TiNbCo$_{2}$Cu (space group No. 26) by DFT (LDA) (remark: doubtful: the cell and its end members may not have kept one structure) => energy of mixing ΔE$_{mix}$ (reference states: Ti$_{2}$Co$_{2}$Cu and Nb$_{2}$Co$_{2}$Cu, both in space group P4/mbm) 5.843 meV/atom